Simulation summary

r²SCAN+rVV10//rev-vdW-DF2 gives adsorbed AlH2F on Al-terminated Ni2Al3(10-11) (remark: the same calculation in rev-vdW-DF2 missed its lab check on binding energies) a harmonic free energy of adsorption at 10 Pa (200 °C) of -1.24 eV, a harmonic free energy of adsorption at 10 Pa (300 °C) of -0.98 eV and a harmonic free energy of adsorption at 10 Pa (400 °C) of -0.72 eV.
optB88-vdW//rev-vdW-DF2 predicts that CH3CH(CH3)NCHCH3 on Al/Cu-terminated θ-CuAl2(101) (remark: the same calculation in rev-vdW-DF2 missed its lab check on binding energies) has a harmonic free energy of adsorption at 10 Pa (200 °C) of 0.03 eV, a harmonic free energy of adsorption at 10 Pa (300 °C) of 0.32 eV and a harmonic free energy of adsorption at 10 Pa (400 °C) of 0.61 eV.